Calculated properties

| Compound | System | Theory | Remark | Minimum energy thermochemically required for the reaction at 0 K [eV] |
|---|---|---|---|---|
| dissociative electron ionisation of an isolated TaO2F molecule giving neutral TaO2, F⁺ and 2 outgoing electrons | - | r2SCAN-D4//ωB97X-D3(BJ) | not checked against measurements | 23.50 |
| the gas-phase dissociative ionization e⁻ + SiF2(NMe2) → SiF2 + NMe2⁺ + 2 e⁻ | - | CCSD(T)//ωB97X-D3(BJ) | not checked against measurements; a ground state's spin is unsure; the ion is taken intact, though it has a lower isomer | 11.00 |
| ion-pair dissociation of gaseous Sn(OAc) into Sn⁺ and OAc⁻ by electron impact | - | CCSD(T)//ωB97X-D3(BJ) | not checked against measurements | 7.98 |
| the gas-phase dissociative ionization e⁻ + ZnCl(OCH2CF3) → ZnCl⁺ + OCH2CF3 + 2 e⁻ | - | ωB97M-V//ωB97X-D3(BJ) | not checked against measurements | 12.59 |
| gas-phase ion-pair formation e⁻ + styrene → C8H7⁺ (SMILES [CH]=Cc1ccccc1) (rearranged) + H⁻ + e⁻ | - | PBE0-D3(BJ)//ωB97X-D3(BJ) | not checked against measurements | 10.35 |
| the gas-phase dissociative ionization e⁻ + Ni(NH3) → Ni⁺ + NH3 + 2 e⁻ | - | CCSD(T)//ωB97X-D3(BJ) | not checked against measurements; a ground state's spin is unsure | 8.39 |
| electron-impact cracking of ZrH3 gas to ZrH2⁺ + H + 2e⁻ | - | r2SCAN-D4//ωB97X-D3(BJ) | not checked against measurements | 10.12 |
| gas-phase dissociative electron attachment e⁻ + SnMe(OH) → Sn(OH) + CH3⁻ | - | CCSD(T)//ωB97X-D3(BJ) | not checked against measurements | 2.42 |
| the gas-phase dissociative electron attachment e⁻ + SiH(OEt) → Si(OEt)⁻ + H | - | PBE0-D3(BJ)//ωB97X-D3(BJ) | not checked against measurements | 2.47 |
| gas-phase DEA reaction BH2(OH2) + e⁻ → BH(OH2) + H⁻ | - | ωB97M-V//ωB97X-D3(BJ) | not checked against measurements; a structure keeps a stray imaginary mode; the neutral has a lower form | 2.93 |
| electron-impact dissociative attachment of CF3CF=CHF gas producing CF3CFCF + H⁻ | parent molecule: (Z)-1,2,3,3,3-pentafluoropropene | B2GP-PLYP-D3(BJ)//ωB97X-D3(BJ) | not checked against measurements | 4.41 |
| electron-impact cracking of MoS3 gas to MoS2⁺ + S + 2e⁻ | - | PBE0-D3(BJ)//ωB97X-D3(BJ) | not checked against measurements; the double hybrid and the other functionals disagree | 12.29 |
| dissociative attachment of a free electron to SnOCl2 (gas phase, products SnCl2⁻ and O) | - | r2SCAN-D4//ωB97X-D3(BJ) | not checked against measurements | 0.79 |
| the gas-phase ion-pair formation e⁻ + GeH3(NHMe) → GeH3⁻ + NHMe⁺ (rearranged) + e⁻ | - | B2GP-PLYP-D3(BJ)//ωB97X-D3(BJ) | not checked against measurements | 7.72 |
| gas-phase dissociative ionization e⁻ + ZnEt(NH2) → ZnEt + NH2⁺ + 2 e⁻ | - | PBE0-D3(BJ)//ωB97X-D3(BJ) | not checked against measurements | 14.52 |
| gas-phase dissociative electron attachment e⁻ + ZrMe(OMe) → ZrMe⁻ + OCH3 | - | CCSD(T)//ωB97X-D3(BJ) | not checked against measurements; a ground state's spin is unsure | 4.29 |
| gas-phase EI fragmentation pathway AlCl2(AsH3) + e⁻ → [AlCl2]⁺ + AsH3 + 2e⁻ | - | ωB97M-V//ωB97X-D3(BJ) | not checked against measurements | 8.09 |
| gas-phase dissociative electron attachment e⁻ + SiMe2(nPr) → SiMe(nPr) + CH3⁻ | - | B2GP-PLYP-D3(BJ)//ωB97X-D3(BJ) | not checked against measurements | 2.72 |
| gas-phase DEA reaction SbClBr + e⁻ → SbCl + Br⁻ | - | B2GP-PLYP-D3(BJ)//ωB97X-D3(BJ) | not checked against measurements | -0.56 |
| the gas-phase dissociative ionization e⁻ + EtC≡CEt → CH3CHCCCH2CH3 + H⁺ + 2 e⁻ | parent molecule: 3-hexyne | PBE0-D3(BJ)//ωB97X-D3(BJ) | - | 17.12 |
| gas-phase dissociative electron attachment e⁻ + SiH2=NH → SiH2 + NH⁻ | parent molecule: silanimine | ωB97M-V//ωB97X-D3(BJ) | not checked against measurements | 4.26 |
| the gas-phase dissociative ionization e⁻ + RhCp(CO) → RhCp + CO⁺ + 2 e⁻ | - | B2GP-PLYP-D3(BJ)//ωB97X-D3(BJ) | not checked against measurements; a ground state's spin is unsure | 16.31 |
| gas-phase dissociative electron attachment e⁻ + Si(OH)(OtBu)2 → Si(OH)(OtBu) + OtBu⁻ | - | PBE0-D3(BJ)//ωB97X-D3(BJ) | not checked against measurements | 1.28 |
| the gas-phase dissociative electron attachment e⁻ + GaH(PH3) → GaH⁻ + PH3 | - | B2GP-PLYP-D3(BJ)//ωB97X-D3(BJ) | not checked against measurements | 0.19 |